intermetallic Ag₈In₂Sn [C2/m] by r2SCAN -> magnetization M 0.00 Bohr magnetons per atom
CaSiTeO₆ [P312] by r2SCANh -> magnetization M 0.00 Bohr magnetons per atom